TiNbN₂ (space group #156); PBEsol; density of electronic states g(E) within roughly 0.2 eV on either side of the Fermi level 0.691 states/eV per atom; mean carrier speed at the Fermi energy 2.883 10⁵ m/s
In₆AlGaN₈ (space group #8); mBJ; electron effective mass 0.14 mₑ
HfSi₂C₃ (space group #36); HSEsol; computed direct band gap 0.895 eV
GeTiO₃ (space group #148); PBE; crystal density 3.569 g/cm^3; average distance from each atom to its closest neighbor 1.920 Å; unit-cell edge length a 5.043 Å; unit-cell edge length c 21.35 Å; average nearest-neighbor distance around Ge (CN = 6) 2.721 Å
2H-tin disulfide (space group #164), 2D slab, number of layers: 1; HSE06; computed energy gap 2.4 eV; vs expt.: SnS2 (P-3m1): band gap 2.27 eV (monolayer)
(0001)-oriented β-silicon nitride surface (space group #176), 5.9 Å thick film; WC; computed direct band gap 2.257 eV; vs expt.: bulk Si3N4 (c (cubic), Fd-3m): band gap 4.8 eV
(100)-oriented Ru₅Rh surface (space group #12), 19.6 Å thick film; r²SCAN; density of electronic states g(E) within roughly 0.2 eV on either side of the Fermi level 1.114 states/eV per atom
RhCo, (001) surface slab, thickness ≈ 8 Å, indexed as {10-11} in the underlying hexagonal cell, Ni substituted for the outermost Co; PBEsol; average distance from each atom to its closest neighbor 2.513 Å; separation of the outermost nuclei along the surface normal 6.164 Å; nearest-neighbour separation between a substitutional atom and the host film 2.510 Å